DFT results

| Formula | Space group | Case | Theory | Remark | Result |
|---|---|---|---|---|---|
| wurtzite AlN | P63mc | Hf on Al's site next to O on N's site, charge -1, spin 1/2, about Cs symmetry, nucleus: Hf with 1 O at 2.08 Å and 4 N at 2.09 to 2.84 Å, part of the defect and with the most spin | DD-PBE0 on HSE06 geometries | hardly checked against measurements for such a metal; the orbital term is left out, and may be large; the isotropic part lacks core polarization | isotropic ¹⁷⁷Hf hyperfine coupling a 10.3 MHz; axial ¹⁷⁷Hf hyperfine coupling b (A∥ = a + 2b) -12.0 MHz |
| a shorted capacitor of polar (Pca21) HfO2 (111) between Au(111) electrodes | - | 6 cation planes thick, fcc Au strained to fit the film, abrupt single-domain model, polarization counted from cubic fluorite, at the interface that the polarization points toward | r2SCAN+rVV10 | not checked against measurements; the electrode is strained by up to 7.7%; an electrode reconstructed | distance from the film's outermost cations to the electrode's first plane 3.31 Å; buckling of the electrode's first plane 1.45 Å; Bader charge of the nearer half of the electrode -1.15 e/nm²; mean Bader charge of the film's outermost O -1.30 e; greatest height of the film's O beyond its outermost cations 0.87 Å |
| Ni(CH3O)Cl + CH3OH → Ni(CH3O)2 + HCl (gas-phase protonolysis) | - | - | PBE0-D3(BJ)//ωB97X-D3(BJ) | the same calculation in ωB97M-V missed its lab check on transition metals' reaction enthalpies | reaction enthalpy at 298 K 73.1 kJ/mol |
| amorphous Hf2Si2O5N2 | - | one triplet O2 molecule, at one cell's bottleneck, centred 1.77 Å from the nearest atom of the undisturbed glass, closest contact O to O 2.32 Å | r2SCAN+rVV10 | not checked against measurements; a learned potential made the glass; bonds of the glass change; the search can miss sites where the gas takes an electron or reacts; for the intact gas, which may also react with the glass; what the saddle joins is unconfirmed; the top is approximate, as no saddle converged | barrier to permeation (highest point of the easiest path through the glass, relative to the free gas) 2.63 eV; barrier to diffusion (highest point of the easiest path through the glass, relative to the lowest site) 2.71 eV; zero-point correction to the barrier to permeation 0.06 eV |
| antiferrodistortive strontium titanate | - | gold-on-titanium substitution (AuTi), net magnetization 0 μB (q = +1), 1 μB (q = 0) | DFT-r2SCAN | one charge is never the lowest (negative U); depends on the cell's size; may include a distortion of the host itself | mass-weighted displacement ΔQ between the charge states (+1/0) 6.16 amu^½ Å; largest displacement of an atom between the charge states (+1/0) 0.38 Å |
| a single N adatom on bare RuAl(110) | - | - | rev-vdW-DF2 | not checked against measurements | adsorption energy from the free atom (negative if bound) -6.035 eV |
| GaN (gallium nitride) | - | beryllium–manganese defect pair (BeGa–MnGa), charge +1, spin 1, about Cs symmetry, nucleus: Mn with 4 N at 1.72 to 1.84 Å, part of the defect and with the most spin | r2SCAN on HSE06 geometries | not checked against measurements | quadrupole coupling eQVzz/h of ⁵⁵Mn -13.9 MHz |
| Si(001)-(2×1):H surface, apart from the reacting sites | - | reaction GeH3SiH3(g) → GeH2SiH3* + H* (dissociative adsorption) at neighbouring atoms of two dimers in one row (bare Si and bare Si), 2.36 nm² surface cell | transition-state theory on HSE06-D3(BJ)//r2SCAN+rVV10 | r2SCAN+rVV10 missed its lab check on barriers | log10 of the rate constant of crossing the barrier in s⁻¹ (from the adsorbed state, 1000 °C) 12.0 |